At the r²SCAN level, hexagonal molybdenum sulfide selenide (#187) shows a mean electron mass of 0.64 m_e.
According to r²SCAN, rhombohedral magnesium orthotellurate (#148) has a mean electron mass of 0.46 m_e.
As measured, GaAs (F-43m) has an electron mass of 0.07 m_e (300 K). At the r²SCAN level, zinc-blende GaAs (F-43m) shows a mean electron mass of 0.06 m_e.
At the r²SCAN level, β-tellurium dioxide shows a mean electron mass of 0.53 m_e.